Cs₂BeO₂ (P2₁/c, #14); HSE06 hybrid DFT; calculated direct gap Eg^dir 4.42 eV
B-Ta₂O₅ (C2/c, #15), (11-1) face; r2SCAN meta-GGA; surface energy σ 1.13 J m-2
HgFe12O13Cl12 (Pm); r2SCAN+U; calculated bandgap 2.21 eV
Cs₄LiSiO₄ (I-4, #82); DFT (PBE); net magnetic moment μ 0.00 μ_B/atom
GaBr (Fm-3m, #225); r2SCAN+rVV10; E_f -0.46 eV atom⁻¹
SrRh₂ (Fd-3m, #227), (111) face; DFT (PBE); work function φ 2.37 eV
defect chalcopyrite CdGa₂S₄ (I-4, #82); DFT (PBEsol); E_f -0.70 eV atom⁻¹
CsCu₂ScBr₆ (P-1, #2); r2SCAN+rVV10; net magnetic moment μ 0.00 μ_B/atom